First-principles data

formula; case; theory; remark; Mo-P distance [Å]
gaseous Mo(PMe3); name: (trimethylphosphine)molybdenum; ωB97X-D3(BJ); a ground state's spin is unsure; 2.637